DFT results

GaAlIn₂O₆ (space group No. 187) / SevenNet-0 (machine-learned potential) / heat of formation: -2.03 eV per atom
Sn3As4 (space group P63/m) / PET-OMat-S (machine-learned potential) / heat of formation: 0.14 eV per atom
Cr₄InAuSe₈ (space group No. 216) / revPBE (remark: doubtful: it includes the strain energy of another functional's geometry) / heat of formation: -0.45 eV per atom
Sn3N4 (space group P31c) / r²SCAN / heat of formation: 0.21 eV per atom
InAl2P3 (space group P3m1) / PET-MAD-S 1.6 (machine-learned potential) / heat of formation: -0.59 eV per atom
MgCd₂F₆ (space group No. 164) / WC / heat of formation: -2.54 eV per atom
TaNbLi₂O₆ (space group No. 148) / WC (remark: doubtful: it includes the strain energy of another functional's geometry) / heat of formation: -2.67 eV per atom
W3MoTe8 (space group P-6m2) / r²SCAN (remark: doubtful: it includes the strain energy of another functional's geometry) / heat of formation: -0.14 eV per atom
FeAg₃ (space group No. 225) / GGA-PBE / heat of formation: 0.33 eV per atom
WTa₂N₃ (space group No. 174) / PET-OMAD-S (machine-learned potential) / heat of formation: -0.97 eV per atom
TiV₃S₄Se₄ (space group No. 187) / r2SCAN+rVV10 (remark: doubtful: it includes the strain energy of another functional's geometry) / heat of formation: -1.04 eV per atom
ZrPb₂SiO₆ (space group No. 38) / GGA-PBEsol (remark: doubtful: it includes the strain energy of another functional's geometry) / heat of formation: -2.29 eV per atom
GaInPAs (space group No. 160) / r²SCAN / heat of formation: -0.42 eV per atom
CdMgTe₂ (space group No. 160) / GGA-PBEsol / heat of formation: -0.60 eV per atom
Sn₆S₅Se (space group No. 164) / GGA-PBEsol / heat of formation: -0.47 eV per atom
Ir₃Ti₃GeSi₂ (space group No. 189) / r2SCAN+rVV10 / heat of formation: -0.95 eV per atom
NbTaHfC₃ (space group No. 107) / LDA / heat of formation: -0.79 eV per atom
TaNb3As2N2 (space group Pmm2) / WC (remark: doubtful: it includes the strain energy of another functional's geometry) / heat of formation: -0.68 eV per atom
TaCl5 (space group P21/c) / LDA (remark: doubtful: it includes the strain energy of another functional's geometry) / heat of formation: -1.45 eV per atom [observed: TaCl5 (monoclinic, C2/m): formation enthalpy = -859 kJ/mol (298 K)]
WSSe, 2D sheet / WC (remark: doubtful: it includes the strain energy of another functional's geometry) / heat of formation: -0.57 eV per atom
WCrCN (space group No. 160) / SevenNet-0 (machine-learned potential) / heat of formation: -0.11 eV per atom
AlGaIn₂As₄ (space group No. 156) / r²SCAN (remark: doubtful: it includes the strain energy of another functional's geometry) / heat of formation: -0.42 eV per atom
HgZnS2 (space group P3m1) / PBE+D4 (remark: doubtful: it includes the strain energy of another functional's geometry) / heat of formation: -0.55 eV per atom
Cd₂HgS₂Se (space group No. 156) / PET-OMat-S (machine-learned potential) / heat of formation: -0.48 eV per atom